Relaxed structures from a DFT study of a Si vacancy near the interface of SiO2 on Si0.5Ge0.5(001) strained to Si

They can include metastable forms and reference structures, such as a clean host or a free molecule. Learned potentials proposed many of the starting structures, and made any amorphous part.

A periodic cell (Ge44H6O69Si88), relaxed in r2SCAN:
207
Lattice="10.8886 0 0 0 10.8886 0 0.5626 0.159 30.5215" pbc="T T T"
O 2.861 8.118 0.123
O 8.377 2.641 0.255
Si 1.274 1.246 0.649
Si 4.383 4.102 0.628
Si 1.689 7.042 0.581
Si 3.924 9.288 0.619
Si 9.164 9.086 0.744
Si 7.279 1.516 0.765
Si 7.51 7.336 0.762
Si 9.44 3.741 0.884
Si 2.799 5.364 1.877
Ge 5.623 8.217 1.945
Si 8.318 5.487 2.007
Ge 0.159 8.214 1.97
Si 2.775 10.868 1.959
Ge 5.728 2.788 2.055
Si 8.293 10.805 2.118
Ge 0.091 2.583 2.209
Ge 4.201 1.38 3.339
Ge 4.212 6.753 3.314
Si 1.529 4.064 3.403
Ge 9.72 6.79 3.44
Si 1.505 9.553 3.436
Si 7.027 4.156 3.486
Si 6.886 9.548 3.486
Ge 9.61 1.243 3.598
Si 2.908 2.775 4.797
Si 2.907 8.192 4.756
Si 8.328 8.209 4.808
Ge 5.544 0.027 4.863
Si 8.34 2.78 4.881
Ge 0.194 5.408 4.864
Ge 5.58 5.448 4.85
Ge 0.174 10.816 4.951
Ge 1.575 1.408 6.246
Ge 1.595 6.84 6.227
Ge 7.005 6.846 6.244
Si 4.191 9.538 6.24
Ge 6.974 1.416 6.261
Si 4.215 4.103 6.252
Si 9.691 4.094 6.283
Si 9.639 9.505 6.293
Ge 0.209 2.794 7.695
Ge 5.62 2.813 7.678
Si 2.912 5.466 7.662
Si 8.35 5.455 7.652
Ge 0.193 8.211 7.663
Ge 5.632 8.257 7.661
Si 2.885 10.9 7.653
Si 8.329 10.909 7.658
Ge 4.225 1.412 9.055
Ge 9.675 1.405 9.083
Si 1.599 4.143 9.094
Si 7.018 4.151 9.078
Ge 9.708 6.823 9.071
Ge 4.247 6.864 9.085
Si 1.557 9.581 9.07
Si 7.017 9.594 9.087
Si 2.961 2.834 10.493
Si 8.356 2.831 10.484
Ge 0.232 5.479 10.507
Ge 5.662 5.495 10.503
Si 8.392 8.246 10.452
Si 2.913 8.281 10.484
Ge 0.198 10.92 10.496
Ge 5.613 10.938 10.471
Ge 1.631 1.434 11.875
Ge 6.967 1.471 11.878
Si 4.281 4.188 11.935
Si 9.708 4.171 11.885
Ge 1.639 6.878 11.932
Ge 7.066 6.902 11.9
Si 4.237 9.632 11.901
Si 9.71 9.562 11.885
Ge 0.251 2.853 13.23
Si 8.294 10.902 13.182
Si 8.409 5.525 13.316
Ge 5.644 8.302 13.266
Ge 11.121 8.259 13.336
Si 2.953 0.092 13.353
Ge 5.635 2.871 13.382
Si 3.039 5.568 13.387
Ge 9.698 1.369 14.451
Si 1.609 4.215 14.646
Si 7.096 4.21 14.738
Si 1.69 9.555 14.733
Si 6.957 9.666 14.681
Ge 4.216 1.519 14.846
Ge 9.72 6.903 14.791
Ge 4.462 6.968 14.875
Si 11.066 10.922 15.811
Si 8.53 2.808 15.928
Ge 0.333 5.551 16.135
Si 8.379 8.45 16.073
Ge 5.74 0.184 16.178
Si 3.007 3.136 16.186
Ge 6.098 5.697 16.322
Si 3.109 8.412 16.302
O 1.081 1.187 16.536
Si 10.085 3.839 17.324
Si 9.576 10.001 17.299
Si 7.435 1.359 17.356
Si 4.263 4.661 17.383
Si 1.952 6.738 17.452
O 2.294 2.878 17.705
Si 4.26 10.084 17.733
Si 0.804 2.216 17.765
O 8.509 0.227 17.877
Ge 7.686 7.096 17.93
H 3.157 0.16 17.975
O 3.163 5.75 17.951
O 4.732 3.741 18.643
H 9.447 4.238 18.6
O 9.425 6.796 18.609
O 10.264 9.296 18.599
O 6.853 2.119 18.675
O 1.148 7.284 18.757
O 0.376 1.318 19.043
Si 10.558 7.801 19.183
O 5.028 9.935 19.205
Si 6.074 3.318 19.41
O 7.016 4.627 19.548
Si 6.86 6.18 19.989
O 5.315 6.632 20.268
Si 10.789 1.161 20.582
O 9.172 1.114 20.795
O 10.681 8.011 20.795
Si 5.315 10.269 20.78
O 5.66 2.833 20.872
O 0.468 10.63 21.135
O 6.856 10.703 21.067
O 0.484 2.456 21.332
O 4.411 0.58 21.383
O 7.665 6.329 21.403
O 3.094 2.79 21.625
Si 4.713 7.332 21.621
O 4.926 8.924 21.582
Si 8.271 0.164 21.769
Si 4.547 2.142 21.804
O 3.148 6.965 21.776
Si 10.622 9.315 21.754
O 1.484 4.832 21.944
O 9.053 9.652 21.982
Si 1.626 3.214 22.169
Si 2.338 5.946 22.744
Si 7.044 6.086 22.899
O 5.559 6.747 22.878
O 8.175 0.879 23.226
O 6.935 4.492 23.223
O 0.434 9.042 23.174
O 5.142 2.405 23.292
O 3.439 5.115 23.596
O 1.374 2.766 23.696
O 1.445 6.744 23.815
O 7.915 6.896 23.976
Si 6.129 3.394 24.125
H 1.852 3.205 24.408
Si 0.696 8.044 24.405
Si 8.007 1.113 24.822
O 7.125 2.46 24.982
Si 3.873 5.038 25.142
O 10.211 7.562 25.071
O 5.263 4.237 25.195
Si 8.703 7.127 25.364
O 7.253 10.682 25.408
O 1.56 8.782 25.542
O 9.388 1.412 25.65
O 2.684 4.166 25.826
O 4.042 6.501 25.789
O 8.691 5.69 26.107
O 5.503 8.737 26.176
O 8.043 8.297 26.277
Si 6.935 9.472 26.439
H 2.94 10.651 26.495
O 0.759 2.591 26.644
Si 10.12 2.093 26.94
Si 4.575 7.587 26.866
Si 2.217 9.433 26.873
Si 2.022 3.475 27.128
O 9.309 3.428 27.414
Si 8.958 5.011 27.545
O 3.276 8.339 27.483
O 3.129 2.538 27.838
O 5.262 4.114 27.915
O 6.926 10.128 27.927
O 5.457 6.772 27.968
O 1.08 9.82 27.969
O 10.221 0.957 28.101
O 1.639 4.671 28.132
O 5.409 1.414 28.241
O 10.177 5.853 28.236
O 7.609 5.194 28.413
Si 4.578 2.77 28.519
Si 6.019 5.386 28.597
Si 11.009 10.693 28.943
Si 6.176 0.196 28.995
Si 0.603 5.44 29.095
O 9.959 9.698 29.684
O 1.406 6.67 29.782
O 5.103 10.18 29.81
H 7.771 7.249 29.854
O 7.253 0.879 29.985
O 4.464 3.069 30.111
O 0.963 0.457 30.157
O 10.973 4.399 30.199
O 5.704 5.373 30.194
H 2.449 2.412 30.312

A periodic cell (Ge44H6O69Si88), relaxed in r2SCAN:
207
Lattice="10.8886 0 0 0 10.8886 0 0.5626 0.159 30.5215" pbc="T T T"
O 2.858 8.126 0.123
O 8.379 2.644 0.268
Si 4.382 4.11 0.636
Si 1.685 7.053 0.578
Si 3.918 9.3 0.614
Si 1.262 1.267 0.674
Si 9.147 9.089 0.74
Si 7.279 1.525 0.78
Si 7.5 7.338 0.76
Si 9.436 3.756 0.881
Si 2.796 5.373 1.874
Ge 5.616 8.224 1.938
Si 8.305 5.488 2.006
Ge 0.147 8.216 1.962
Si 2.765 10.867 1.961
Ge 5.719 2.787 2.06
Si 8.291 10.806 2.122
Ge 0.097 2.618 2.216
Ge 4.198 1.371 3.336
Ge 4.212 6.754 3.307
Si 1.537 4.077 3.41
Ge 9.718 6.782 3.43
Si 1.497 9.544 3.432
Si 7.024 4.15 3.486
Si 6.884 9.542 3.482
Ge 9.62 1.242 3.586
Si 2.899 8.18 4.75
Si 2.907 2.764 4.79
Ge 5.574 5.44 4.843
Si 8.322 8.192 4.796
Si 8.338 2.764 4.872
Ge 0.188 5.404 4.861
Ge 0.168 10.803 4.946
Ge 5.538 10.902 4.857
Ge 1.578 1.388 6.233
Si 4.217 4.087 6.242
Ge 1.591 6.824 6.223
Ge 7.003 6.827 6.235
Si 4.188 9.52 6.229
Ge 6.973 1.393 6.251
Si 9.693 4.072 6.27
Si 9.63 9.48 6.28
Si 2.906 5.438 7.649
Si 8.345 5.424 7.635
Ge 5.627 8.236 7.647
Si 2.882 10.877 7.639
Si 8.318 10.872 7.647
Ge 0.207 2.763 7.678
Ge 5.619 2.791 7.664
Ge 0.177 8.182 7.653
Ge 4.224 1.388 9.038
Si 1.547 9.552 9.043
Ge 9.679 1.356 9.055
Si 1.601 4.103 9.076
Si 7.029 4.11 9.064
Ge 4.249 6.832 9.061
Ge 9.695 6.781 9.06
Si 7.004 9.563 9.085
Si 2.897 8.245 10.442
Si 8.375 8.199 10.443
Si 2.954 2.791 10.486
Si 8.365 2.764 10.459
Ge 0.216 5.417 10.481
Ge 5.665 5.456 10.469
Ge 0.195 10.879 10.48
Ge 5.602 10.922 10.464
Ge 1.625 1.384 11.871
Ge 6.987 1.425 11.879
Si 4.302 4.142 11.9
Si 9.727 4.07 11.865
Ge 1.62 6.829 11.87
Ge 7.055 6.842 11.892
Si 9.71 9.51 11.86
Si 4.192 9.613 11.855
Ge 5.596 8.286 13.187
Si 8.303 10.833 13.178
Ge 0.257 2.765 13.271
Si 8.425 5.419 13.26
Si 3.023 5.525 13.301
Ge 11.115 8.189 13.291
Ge 5.67 2.855 13.371
Si 2.917 10.925 13.363
Ge 9.684 1.279 14.51
Si 1.666 4.172 14.621
Si 6.962 9.551 14.63
Ge 9.717 6.802 14.709
Si 1.631 9.479 14.736
Ge 4.271 1.454 14.795
Si 7.115 4.197 14.767
Ge 4.345 6.978 14.767
Si 10.87 10.634 15.878
Si 8.509 2.725 15.982
Si 8.017 7.931 15.972
Ge 5.753 0.088 16.137
Si 3.146 3.113 16.131
Ge 0.356 5.493 16.083
Ge 6.197 6.039 16.123
Si 3.073 8.376 16.319
O 0.903 0.731 16.805
Si 10.202 3.707 17.244
Si 4.407 4.779 17.322
Si 9.246 9.534 17.321
Si 7.427 1.218 17.391
Si 1.929 6.673 17.457
O 2.393 2.643 17.55
Si 0.876 2.05 17.738
Si 4.305 10.025 17.738
O 3.165 5.672 17.908
O 8.389 10.84 17.864
H 3.186 10.973 17.954
O 5.14 3.978 18.514
H 9.709 4.098 18.578
O 9.986 8.883 18.624
O 6.908 2.02 18.719
Ge 6.241 7.45 18.67
O 1.102 7.12 18.79
O 0.502 1.47 19.19
O 5.067 10.052 19.227
Si 6.368 3.396 19.389
O 9.511 6.415 19.447
Si 10.602 7.618 19.45
O 7.553 4.495 19.522
Si 7.958 6.062 19.855
O 5.014 6.99 19.961
Si 10.855 1.299 20.692
O 9.231 1.193 20.833
O 5.743 3.048 20.823
Si 5.353 10.389 20.8
O 10.972 8.137 20.936
O 6.916 10.758 21.085
O 4.49 0.762 21.311
O 0.561 10.781 21.252
O 0.489 2.599 21.466
O 3.148 2.965 21.509
O 7.935 6.226 21.479
Si 4.678 7.471 21.455
O 4.928 9.07 21.625
Si 4.609 2.324 21.718
Si 8.335 0.207 21.779
O 3.132 7.117 21.807
Si 10.749 9.449 21.857
O 9.147 9.7 21.947
O 1.516 4.953 22.009
Si 1.717 3.34 22.193
O 5.603 6.721 22.557
Si 2.375 6.084 22.784
Si 7.06 6.091 22.83
O 8.229 0.885 23.25
O 5.142 2.52 23.236
O 6.959 4.523 23.248
O 0.483 9.217 23.319
O 3.486 5.251 23.625
O 1.612 2.814 23.71
O 1.471 6.858 23.862
O 7.731 6.957 24.02
Si 6.134 3.442 24.13
H 2.057 3.283 24.424
Si 0.661 8.105 24.469
Si 8.013 1.137 24.835
O 10.12 7.57 24.947
O 7.103 2.465 24.973
O 5.269 4.27 25.216
Si 3.898 5.103 25.169
Si 8.632 7.152 25.34
O 7.263 10.707 25.425
O 9.389 1.449 25.667
O 1.431 8.744 25.723
O 2.696 4.231 25.835
O 4.071 6.548 25.846
O 8.67 5.716 26.092
O 5.506 8.782 26.221
O 8.046 8.323 26.306
Si 6.946 9.504 26.463
H 2.91 10.645 26.473
O 0.767 2.625 26.642
Si 10.129 2.129 26.949
Si 4.592 7.634 26.923
Si 2.205 9.451 26.951
Si 2.03 3.51 27.121
O 9.316 3.465 27.415
Si 8.959 5.048 27.53
O 3.292 8.378 27.545
O 3.144 2.569 27.817
O 5.273 4.15 27.931
O 6.946 10.164 27.948
O 5.474 6.815 28.024
O 10.23 0.994 28.114
O 1.645 4.688 28.145
O 1.138 9.891 28.092
O 10.188 5.889 28.209
O 5.415 1.443 28.25
O 7.623 5.226 28.421
Si 4.582 2.801 28.517
Si 6.036 5.415 28.621
Si 6.174 0.221 29.006
Si 10.984 10.737 28.994
Si 0.597 5.463 29.086
O 9.922 9.713 29.68
O 1.4 6.688 29.78
O 5.095 10.2 29.808
H 7.769 7.253 29.851
O 7.245 0.897 30.004
O 4.447 3.094 30.11
O 10.948 4.425 30.186
O 5.729 5.378 30.22
O 0.849 0.499 30.264
H 2.449 2.372 30.277

A periodic cell (Ge44H6O69Si88), relaxed in r2SCAN:
207
Lattice="10.8886 0 0 0 10.8886 0 0.5626 0.159 30.5215" pbc="T T T"
O 2.879 8.147 0.15
O 8.386 2.658 0.255
Si 4.383 4.123 0.621
Si 1.713 7.072 0.618
Si 1.328 1.217 0.698
Si 9.151 9.086 0.737
Si 3.948 9.306 0.652
Si 7.291 1.536 0.779
Si 7.503 7.341 0.764
Si 9.455 3.767 0.857
Si 2.802 5.37 1.881
Ge 5.701 2.774 2.044
Si 8.306 5.48 1.997
Ge 0.137 8.21 1.973
Ge 5.625 8.209 1.961
Si 2.808 10.86 2.015
Si 8.283 10.8 2.114
Ge 0.107 2.599 2.178
Ge 4.202 6.741 3.318
Ge 4.21 1.367 3.374
Si 1.526 4.057 3.401
Ge 9.701 6.773 3.437
Si 1.481 9.535 3.44
Si 7.003 4.142 3.467
Si 6.881 9.539 3.492
Ge 9.613 1.241 3.566
Si 2.862 8.148 4.75
Si 2.875 2.743 4.8
Ge 5.543 5.408 4.841
Si 8.295 8.173 4.806
Si 8.301 2.741 4.852
Ge 0.157 5.369 4.856
Ge 0.131 10.784 4.94
Ge 5.524 10.874 4.881
Ge 1.53 1.361 6.233
Si 4.177 4.062 6.248
Ge 1.549 6.792 6.223
Ge 6.953 6.805 6.227
Si 4.142 9.481 6.223
Ge 6.947 1.377 6.259
Si 9.641 4.042 6.26
Si 9.596 9.464 6.286
Si 8.271 5.385 7.618
Ge 5.553 8.183 7.648
Si 2.818 10.822 7.625
Ge 5.558 2.748 7.671
Ge 11.02 2.715 7.673
Si 2.846 5.396 7.654
Ge 11.014 8.141 7.655
Si 8.268 10.843 7.657
Ge 4.149 1.321 9.018
Ge 9.609 6.741 9.035
Ge 9.607 1.325 9.084
Si 1.517 4.053 9.062
Si 6.954 4.081 9.065
Ge 4.173 6.78 9.078
Si 1.49 9.505 9.052
Si 6.928 9.521 9.064
Si 2.843 2.696 10.45
Ge 10.985 5.352 10.448
Si 8.271 8.141 10.416
Ge 5.522 10.859 10.45
Si 8.268 2.74 10.477
Ge 5.569 5.391 10.494
Si 2.819 8.184 10.468
Ge 11.003 10.812 10.487
Ge 1.472 6.756 11.839
Si 9.583 9.45 11.835
Ge 1.513 1.329 11.887
Ge 6.872 1.383 11.867
Si 4.183 4.01 11.861
Si 9.622 4.049 11.893
Ge 6.965 6.796 11.896
Si 4.144 9.544 11.869
Si 8.214 10.812 13.148
Si 2.825 5.346 13.196
Ge 5.546 8.227 13.242
Ge 10.986 2.688 13.287
Si 8.289 5.38 13.306
Ge 10.923 8.083 13.264
Si 2.835 10.851 13.338
Ge 5.523 2.752 13.392
Ge 9.49 1.268 14.566
Si 1.511 4.056 14.639
Ge 4.161 6.76 14.552
Si 1.454 9.41 14.599
Si 6.908 9.591 14.654
Si 7.03 4.045 14.759
Ge 9.565 6.746 14.806
Ge 4.118 1.357 14.858
Si 10.886 10.714 15.823
Ge 5.733 5.62 16.008
Si 2.781 8.064 15.999
Si 8.124 2.467 16.134
Ge 11.033 5.31 16.121
Si 8.194 8.27 16.107
Si 2.941 2.975 16.197
Ge 5.583 10.865 16.214
O 1.04 0.853 16.571
Si 9.909 3.531 17.227
Si 4.179 4.557 17.315
Si 4.455 9.053 17.271
Si 1.762 6.489 17.408
Ge 6.346 7.511 17.434
Si 9.435 9.769 17.379
Si 0.714 1.998 17.675
O 2.198 2.673 17.685
O 3.033 5.579 17.935
Si 7.016 0.801 17.976
O 8.479 10.929 18.029
O 4.982 3.921 18.589
H 9.607 3.975 18.611
H 3.933 9.351 18.633
O 10.159 9.045 18.664
O 1.051 7.066 18.77
O 6.947 2.155 18.925
O 11.214 1.198 19.032
O 6.218 10.671 19.155
O 6.741 7.2 19.269
Si 6.318 3.548 19.403
O 7.459 4.7 19.376
O 9.389 6.621 19.37
Si 10.612 7.699 19.424
Si 7.891 6.196 19.832
Si 10.949 1.264 20.603
Si 5.83 10.685 20.688
O 5.804 3.39 20.935
O 11.035 8.143 20.941
O 9.368 1.224 21.001
O 4.774 0.927 21.144
O 0.711 2.644 21.128
O 5.066 9.232 21.095
O 0.722 10.806 21.244
O 7.985 6.216 21.465
Si 4.786 2.434 21.741
O 3.273 2.944 21.675
O 3.294 7.257 21.726
Si 4.77 7.817 21.656
O 7.087 10.818 21.679
O 1.735 5.035 21.79
Si 10.943 9.468 21.868
Si 8.601 0.277 22.072
Si 1.777 3.403 22.052
O 9.374 9.748 22.163
O 5.78 6.978 22.488
Si 2.509 6.12 22.681
Si 7.192 6.171 22.846
O 5.348 2.482 23.264
O 6.931 4.665 23.342
O 0.794 9.232 23.282
O 8.622 1.013 23.501
O 3.655 5.359 23.536
O 1.35 3.041 23.562
O 1.582 6.846 23.759
O 7.839 7.056 24.014
Si 6.207 3.483 24.2
H 1.785 3.446 24.321
Si 0.815 8.106 24.429
O 10.239 7.624 24.856
Si 8.124 1.23 25.012
O 7.24 2.59 25.055
Si 3.921 5.154 25.126
O 5.226 4.229 25.241
Si 8.76 7.244 25.335
O 7.265 10.809 25.468
O 2.636 4.362 25.732
O 1.581 8.659 25.718
O 4.143 6.594 25.801
O 9.418 1.453 25.953
O 8.777 5.814 26.099
O 5.612 8.767 26.183
O 8.183 8.443 26.265
Si 7.012 9.556 26.471
H 2.936 10.657 26.457
O 0.829 2.69 26.643
Si 4.674 7.651 26.916
Si 2.27 9.449 26.956
Si 10.232 2.212 27.122
Si 2.088 3.605 27.07
O 9.43 3.577 27.505
Si 9.057 5.159 27.558
O 3.397 8.419 27.552
O 3.261 2.682 27.671
O 5.457 4.137 27.924
O 5.528 6.811 28.007
O 1.148 9.879 28.042
O 6.963 10.16 27.969
O 1.713 4.743 28.137
O 5.418 1.433 28.25
O 10.29 6.012 28.197
O 10.423 1.127 28.313
O 7.72 5.34 28.434
Si 4.653 2.838 28.479
Si 6.126 5.437 28.639
Si 6.187 0.227 29.025
Si 0.661 5.511 29.094
Si 11.073 10.713 29.054
O 9.949 9.717 29.671
O 1.467 6.716 29.793
O 5.12 10.211 29.839
H 7.745 7.298 29.854
O 7.274 0.925 29.98
O 4.417 3.158 30.05
O 10.948 4.456 30.143
H 2.461 2.277 30.215
O 5.778 5.383 30.223
O 1.006 0.298 30.353

A periodic cell (Ge44H6O69Si88), relaxed in r2SCAN:
207
Lattice="10.8886 0 0 0 10.8886 0 0.5626 0.159 30.5215" pbc="T T T"
O 2.841 8.115 0.114
O 8.363 2.637 0.269
Si 4.381 4.142 0.628
Si 1.652 7.05 0.561
Si 3.902 9.288 0.614
Si 1.267 1.252 0.689
Si 9.127 9.113 0.744
Si 7.256 1.526 0.783
Si 9.423 3.769 0.836
Si 7.502 7.337 0.773
Si 2.788 5.383 1.875
Ge 5.611 8.219 1.946
Si 8.311 5.481 2.016
Ge 0.135 8.219 1.961
Si 2.76 10.843 1.982
Ge 5.706 2.796 2.063
Si 8.274 10.812 2.138
Ge 0.1 2.643 2.187
Ge 4.215 6.743 3.321
Ge 4.204 1.351 3.35
Si 1.548 4.066 3.42
Ge 9.729 6.77 3.443
Si 7.031 4.134 3.499
Si 1.5 9.517 3.454
Si 6.889 9.525 3.503
Ge 9.636 1.25 3.574
Si 2.912 2.74 4.809
Si 2.909 8.156 4.78
Si 8.333 8.172 4.819
Si 8.35 2.746 4.889
Ge 0.201 5.386 4.882
Ge 5.579 5.419 4.859
Ge 5.548 10.881 4.886
Ge 0.171 10.795 4.951
Ge 1.592 1.354 6.261
Ge 7 1.362 6.28
Si 9.71 4.042 6.298
Si 4.234 4.052 6.266
Ge 1.614 6.787 6.26
Ge 7.02 6.795 6.258
Si 4.208 9.483 6.266
Si 9.655 9.458 6.303
Ge 0.224 2.726 7.716
Ge 5.639 2.753 7.696
Si 2.928 5.391 7.691
Si 8.36 5.391 7.667
Ge 0.207 8.154 7.687
Ge 5.653 8.19 7.691
Si 2.901 10.839 7.674
Si 8.346 10.839 7.685
Ge 4.252 1.339 9.076
Ge 9.71 1.312 9.112
Si 1.624 4.051 9.127
Si 7.053 4.066 9.104
Ge 9.721 6.742 9.088
Ge 4.284 6.765 9.114
Si 1.595 9.497 9.097
Si 7.045 9.514 9.125
Si 2.982 2.728 10.54
Si 8.393 2.734 10.513
Ge 0.237 5.378 10.522
Ge 5.695 5.382 10.544
Si 8.415 8.147 10.493
Si 2.951 8.179 10.507
Ge 0.239 10.822 10.532
Ge 5.635 10.862 10.499
Ge 1.672 1.307 11.941
Ge 7.013 1.368 11.914
Si 9.756 4.039 11.931
Ge 1.658 6.758 11.926
Ge 7.098 6.781 11.945
Si 9.776 9.434 11.918
Si 4.281 9.529 11.923
Si 4.32 4.053 11.988
Si 8.365 10.794 13.185
Ge 0.298 2.722 13.311
Ge 5.679 8.204 13.296
Si 3.034 5.441 13.381
Si 8.458 5.392 13.352
Ge 0.291 8.108 13.377
Si 2.982 10.813 13.416
Ge 5.702 2.741 13.465
Ge 9.744 1.211 14.53
Si 1.71 4.049 14.719
Si 7.121 9.473 14.692
Si 7.137 4.125 14.821
Ge 9.779 6.75 14.823
Ge 4.383 6.88 14.829
Si 1.727 9.384 14.828
Ge 4.271 1.296 14.932
Si 11.076 10.703 15.909
Si 8.537 2.64 15.988
Ge 0.383 5.382 16.155
Ge 5.976 5.708 16.233
Si 8.391 8.169 16.158
Ge 5.917 10.884 16.169
Si 3.134 2.944 16.274
Si 3.163 8.257 16.438
O 1.178 0.914 16.61
Si 10.199 3.622 17.324
Si 4.351 4.548 17.392
Si 9.585 9.72 17.396
Si 7.52 1.16 17.509
Si 1.962 6.54 17.522
Si 0.913 2.003 17.782
O 2.418 2.627 17.771
Ge 6.827 7.407 17.802
O 3.145 5.503 17.979
O 8.589 10.909 17.99
O 5.084 3.842 18.659
H 9.691 3.998 18.657
Si 4.027 8.995 18.733
O 10.221 8.966 18.701
O 7.018 2.035 18.779
O 1.193 7.056 18.867
O 0.437 1.166 19.078
H 2.724 9.586 19.146
O 5.137 10.121 19.286
Si 6.427 3.405 19.424
O 7.552 4.573 19.432
O 9.589 6.464 19.412
Si 10.712 7.635 19.495
Si 7.994 6.147 19.643
O 4.292 7.678 19.717
Si 10.938 1.235 20.643
O 9.328 1.203 20.905
O 5.944 3.064 20.916
Si 5.44 10.463 20.866
O 11.031 8.118 21.009
O 7.01 10.761 21.137
O 0.675 2.614 21.179
O 7.849 6.405 21.262
O 0.663 10.78 21.317
O 4.589 0.851 21.351
O 3.285 3.094 21.41
Si 4.417 7.696 21.351
Si 4.707 2.414 21.727
O 4.924 9.191 21.739
Si 8.422 0.22 21.841
O 1.56 4.999 21.904
Si 10.847 9.448 21.918
Si 1.808 3.386 22.026
O 5.447 6.648 22.027
O 2.958 7.33 21.951
O 9.25 9.728 22.041
Si 6.907 6.187 22.563
Si 2.291 6.13 22.802
O 6.881 4.641 23.073
O 8.248 0.914 23.291
O 5.114 2.629 23.28
O 0.623 9.204 23.366
O 1.631 2.814 23.525
O 3.464 5.343 23.602
O 1.292 6.725 23.915
O 7.413 7.05 23.856
Si 6.146 3.594 24.075
H 2.077 3.234 24.268
Si 0.51 8.024 24.461
O 9.856 7.629 24.609
Si 7.963 1.235 24.846
O 7.165 2.645 24.895
Si 3.878 5.17 25.145
Si 8.402 7.229 25.136
O 5.317 4.452 25.17
O 7.091 10.874 25.435
O 9.327 1.467 25.717
O 2.727 4.21 25.784
O 3.968 6.616 25.841
O 1.112 8.504 25.872
O 8.548 5.835 25.973
O 7.894 8.425 26.116
O 5.369 8.877 26.24
H 2.638 10.502 26.185
Si 6.819 9.604 26.413
O 0.73 2.668 26.6
Si 4.48 7.698 26.929
Si 2.004 9.389 26.899
Si 10.087 2.21 26.951
Si 2.002 3.55 27.074
O 9.277 3.583 27.314
Si 8.893 5.166 27.411
O 3.161 8.42 27.539
O 3.089 2.618 27.829
O 5.229 4.18 27.909
O 6.9 10.196 27.927
O 5.366 6.862 28.018
O 1.585 4.758 28.053
O 10.139 5.977 28.107
O 1.045 9.981 28.061
O 10.191 1.125 28.169
O 5.361 1.466 28.261
O 7.563 5.328 28.317
Si 4.539 2.835 28.514
Si 5.979 5.465 28.582
Si 6.135 0.241 29.005
Si 11.416 5.512 29.009
Si 10.922 10.815 29.005
O 9.866 9.779 29.689
O 1.349 6.696 29.764
O 5.072 10.202 29.811
H 7.779 7.235 29.865
O 7.212 0.909 30.003
O 4.426 3.135 30.106
O 10.851 4.453 30.081
O 5.726 5.399 30.192
O 0.823 0.513 30.284
H 2.494 2.315 30.281
